1. Et2Zn on the bare (100) face of ZrN, 0.73 intact molecules per nm²: r2SCAN+rVV10 shortest bond from adsorbate C to surface Zr 2.86 Å, shortest bond from adsorbate H to surface Zr 2.34 Å, shortest bond from adsorbate Zn to surface N 2.02 Å, largest change in Zn-C bond length on adsorption 0.094 Å, largest change in C-H bond length on adsorption 0.014 Å
2. GaMe3 adsorbed on bare monoclinic ZrO2(001), 0.93 intact molecules per nm²: r2SCAN+rVV10 (remark: the surface is metastable, as it has a lower form) shortest bond from adsorbate C to surface Zr 2.59 Å, shortest bond from adsorbate Ga to surface O 1.96 Å, largest change in Ga-C bond length on adsorption 0.136 Å, largest change in C-H bond length on adsorption 0.012 Å